Calculated properties

| Formula | Symmetry | Theory | D(E) averaged from about 0.4 eV below to about 0.4 eV above EF [states/eV per atom] |
|---|---|---|---|
| tetragonal lanthanum titanium oxide LaTi2O6 | I-42m | r2SCAN meta-GGA | 0.499 |
| hexagonal Ti-Ir-Pd-In compound Ti3IrPdIn3 | P-6 | vdW-DF2 | 0.804 |